1. NiCu7O4 (R-3m): DFT-r2SCAN density 6.27 g/cm³, energy above competing phases 125 meV/atom, cohesive energy 4.06 eV/atom
2. YLiGe (F-43m), elements: metals: DFT-r2SCAN energy of the cheapest swap of two unlike atoms 1.50 eV
3. AlNi6Nb (P4/mmm): DFT-r2SCAN bulk modulus 216 GPa
4. Be5Cu3PdRh (R3m): HSE06+D3 formation energy -0.4 eV/atom
5. Tm15Co16Ni17 (F-43m): DFT-r2SCAN (remark: 4f moments left out) net magnetic moment 0.4 μB/atom
6. HgCu2O4 (I4_1/a), (101) surface plane: r2SCAN+U+rVV10 (remark: may be polar) surface energy 1.6 J/m2
7. NiCaSb (F-43m): DFT-r2SCAN formation energy -0.6 eV/atom
8. Zr22UCaO24N16 (Pm): r2SCANh formation energy -2.9 eV/atom
9. Zr33Pd8N30 (P-1): DFT-r2SCAN formation energy -1.7 eV/atom
10. Mg5Zn14ScO(OH)20F19 (P1): DFT-r2SCAN hole self-trapping energy 1.30 eV, depth of the self-trapped hole's level 2.84 eV
11. W2SeS3 (Cmce): DFT-HSE06 calculated band gap 1.7 eV
12. CaSr11Si4Se10 (P2_1/m): DFT-r2SCAN bulk modulus 42 GPa
13. MgB2C2 (Pnnm): DFT-r2SCAN calculated band gap 1.6 eV
14. Li2Sr(O2)2 (C2/m): DFT-HSE06 calculated least direct gap 5.05 eV, calculated band gap with spin-orbit coupling 5.05 eV, density 3.49 g/cm³, energy above competing phases 63 meV/atom
15. Be4GeSi2BC3N (R3m): DFT-r2SCAN formation energy -0.3 eV/atom
16. PdTa48Si15 (P1): DFT-r2SCAN formation energy -0.4 eV/atom